Calculated properties

Task: estimate the optB88-vdW result for trigonal NbW₃Se₇Te (P3m1).
Answer: density of states N(E) averaged over approximately E_F ± 0.4 eV 0.265 states/eV per atom

Task: estimate the GGA-PBEsol result for tetragonal intermetallic HfFeRhIn (P-42m).
Answer: density of states N(E) averaged over approximately E_F ± 0.4 eV 0.482 states/eV per atom and E − E(F-43m ordering) -6.121 meV atom⁻¹

Task: estimate the GGA-PBEsol result for monoclinic Y₆As₂SbBi₃ (C2/m) (uniaxial [100] strain of -4.5%).
Answer: density of states N(E) averaged over approximately E_F ± 0.4 eV 0.185 states/eV per atom, strain energy E_s 26.07 meV atom⁻¹ and uniaxial stress σ (positive in tension) -6.767 GPa

Q: What does HSE give for orthorhombic niobium palladium silicide NbPdSi (Pnma) (uniaxial [100] strain of +2%)?
A: The density of states N(E) averaged over approximately E_F ± 0.4 eV is 0.415 states/eV per atom, the strain energy E_s is 3.412 meV atom⁻¹ and the uniaxial stress σ (positive in tension) is 3.695 GPa.

Task: estimate the rev-vdW-DF2 result for hexagonal NbTe₂ (niobium ditelluride) (P-6m2).
Answer: density of states N(E) averaged over approximately E_F ± 0.4 eV 0.776 states/eV per atom

Q: What does GGA-PBEsol give for Cr2NiAu (P4/mmm)?
A: The density of states N(E) averaged over approximately E_F ± 0.4 eV is 1.057 states/eV per atom and the maximum atom-resolved spin moment is 2.081 Bohr magnetons.

Task: estimate the SCAN result for rhombohedral Ge₃Bi₂Se₃Te₃ (R3m).
Answer: density of states N(E) averaged over approximately E_F ± 0.4 eV 0.211 states/eV per atom

Task: estimate the HSE result for Si3C2Sn (P3m1) (-0.75% biaxial strain in the (0001) plane).
Answer: density of states N(E) averaged over approximately E_F ± 0.4 eV 0.082 states/eV per atom, strain energy E_s 1.491 meV atom⁻¹ and ⟨σ_∥⟩ (tension positive) -2.206 GPa

Task: estimate the r²SCAN+D3(BJ) result for Al9Y3N2 (P-3m1).
Answer: density of states N(E) averaged over approximately E_F ± 0.4 eV 0.419 states/eV per atom

Q: What does r²SCAN give for orthorhombic tungsten nickel silicide WNi₂Si₃ (Pmc2₁) (+0.75% biaxial strain parallel to (100))?
A: The density of states N(E) averaged over approximately E_F ± 0.4 eV is 0.246 states/eV per atom, the strain energy E_s is 1.241 meV atom⁻¹ and the ⟨σ_∥⟩ (tension positive) is 2.026 GPa.

Task: estimate the HSE result for orthorhombic intermetallic Mg₃PdAu₅Zn₃ (Imm2).
Answer: density of states N(E) averaged over approximately E_F ± 0.4 eV 0.225 states/eV per atom

Task: estimate the r²SCAN result for MnCd2Bi3S6 (C2/m) (on the lattice of MnCo2Bi3S6).
Answer: density of states N(E) averaged over approximately E_F ± 0.4 eV 0.281 states/eV per atom, spin polarisation of the electronic states near the Fermi level -0.06 % and maximum atom-resolved spin moment 2.811 Bohr magnetons